First-principles data

According to DFT-r2SCAN, intermetallic Zr6NbPd5 in Immm, no. 71 has a L* of 80, a CIE 1976 a* coordinate of 2, a CIE 1976 b* coordinate of 7 and a C* (CIELAB color) of 8.